Mo3Si (Pm-3n), Hf in solid solution, rich limits set by the pure elements or spontaneous vacancies, ignoring other compounds
functional: PBEsol on r2SCAN geometries
remark: the same calculation in r2SCAN missed its lab check
equilibrium activation energy of diffusion by Mo vacancies, from its most stable site (Mo-rich): 5.40 eV
equilibrium activation energy of diffusion by Mo vacancies, from its most stable site (Si-rich): 4.91 eV

MoC (P-6m2), Os in solid solution, rich limits set by the pure elements or spontaneous vacancies, ignoring other compounds
functional: PBEsol on r2SCAN geometries
remark: the same calculation in r2SCAN missed its lab check
equilibrium activation energy of diffusion by Mo vacancies, from its most stable site (Mo-rich): 9.55 eV
equilibrium activation energy of diffusion by Mo vacancies, from its most stable site (C-rich): 9.10 eV